{"formula": "RuAsSe", "sg": "P2₁/c", "xc": "r2SCAN", "bulk modulus K [GPa]": 149}